Computed values

- V4N in Pm-3m, -1% biaxial strain in the (110) plane: HSE06 volume 12 Å³ per atom
- Nb6Cr in C2/m: r2SCAN shortest distance from Nb to its first shell of neighbours 2.687 Å, longest distance from Nb to its first shell of neighbours 3.383 Å
- C6H5FN2 in P-1, at 6 GPa: r²SCAN+D4 volume 8 Å³ per atom
- CoRuNi16 in C2/m: MACE-MPA-0 (machine-learned potential) shear modulus (Hill average) 98.47 GPa, Young's modulus (Hill average) 256.4 GPa, Poisson's ratio (Hill average) 0.302, longitudinal speed of sound in a polycrystal 6.175 km/s, transverse speed of sound in a polycrystal 3.290 km/s, elastic Debye temperature 489.9 K
- SrMgNiPdSi2 in P2/m: HSE06 (remark: doubtful: it includes the strain energy of another functional's geometry) formation energy -0.6 eV per atom
- Nb2MoSi2 in P4/mbm: PBEsol density of states within about 0.2 eV of the Fermi level 0.608 states/eV per atom
- La2Pd4Al3Si in P-4m2, +1.6% biaxial strain in the (100) plane: rMS-RPBEl volume 20 Å³ per atom
- VPt3S3Se5 in P3m1: r²SCAN+D3(BJ) lowest optical phonon at the zone centre (negative if imaginary) -66.34 cm⁻¹